DFT results

trigonal GaTeI (P3m1)
functional: DFT (r2SCAN)
r2SCAN electronic dielectric constant: 6.37

rhombohedral Zn$_3$TeO$_6$ (R3)
functional: DFT (r2SCAN)
r2SCAN electronic dielectric constant: 4.24

triclinic Sr(HF)$_2$(HF$_2$)F (P1)
functional: DFT (r2SCAN)
r2SCAN electronic dielectric constant: 1.90

NaBiO2 (C2/c)
functional: DFT (r2SCAN)
r2SCAN electronic dielectric constant: 4.92